Within r2SCAN, SrAlTaO5 in C2/c is found to have a net magnetic moment of 0.0 μB/atom.
C2MoTi in R-3m was studied in PBEsol, where its net magnetic moment equals 0.0 μB/atom.
Rb8Na3InAl4F24 in Pm-3m was studied in r2SCAN, where its net magnetic moment equals 0.0 μB/atom.
Sc2MoC2Cl in P-3m1 was studied in r2SCAN, where its net magnetic moment equals 0.0 μB/atom.
Within r²SCAN+rVV10, HSTa2 in P4/nmm is found to have a net magnetic moment of 0.0 μB/atom.
barium carbodiimide in Pa-3 was studied in r²SCAN+rVV10, where its net magnetic moment equals 0.0 μB/atom.
TlTa8W6Si14N35 in P-6 was studied in r2SCAN, where its net magnetic moment equals 0.0 μB/atom.
CaLu2Te4 in R-3m was studied in r²SCAN+rVV10, where its net magnetic moment equals 0.0 μB/atom.
Within r2SCAN, Ba3Ca2CuO13V3 in P63/m is found to have a net magnetic moment of 0.0 μB/atom.
Mg32TeSe25S6 in P-6m2 was studied in r2SCAN, where its net magnetic moment equals 0.0 μB/atom.
diarsenic trioxide in Pccn was studied in r²SCAN+rVV10, where its net magnetic moment equals 0.0 μB/atom.
GeHfO6PbSr in F-43m was studied in r2SCAN, where its net magnetic moment equals 0.0 μB/atom.
Al6BeC7Nb14 in P63/m was studied in r2SCAN, where its net magnetic moment equals 0.0 μB/atom.
LaPSrTe in Pmmn was studied in HSE06+D3, where its net magnetic moment equals 0.0 μB/atom.
Within r²SCAN+rVV10, KNbS14W6 in P-6 is found to have a net magnetic moment of 0.0 μB/atom.
GeLa3Te2 in Immm was studied in r²SCAN+D4, where its net magnetic moment equals 0.0 μB/atom.
niobium(II) sulfide in I41md was studied in r²SCAN+rVV10, where its net magnetic moment equals 0.0 μB/atom.
Cd4HgPd4Rh in R3m was studied in HSE06+D3, where its net magnetic moment equals 0.0 μB/atom.
Within r2SCAN, Pb2SnO4 in P42/mbc is found to have a net magnetic moment of 0.0 μB/atom.
Within r2SCAN, La32CTe23 in I-4 is found to have a net magnetic moment of 0.0 μB/atom.
Within r2SCAN, C3CrSc3 in Cmcm (remark: the magnetic order is undecided) is found to have a net magnetic moment of 0.1 μB/atom.
dipotassium dimolybdate in Cmce was studied in r2SCAN, where its net magnetic moment equals 0.0 μB/atom.
Pd2Zn5 in Ibam was studied in r2SCAN, where its net magnetic moment equals 0.0 μB/atom.
Within r²SCAN+rVV10, Cd2GeN4Sn in I-4 is found to have a net magnetic moment of 0.0 μB/atom.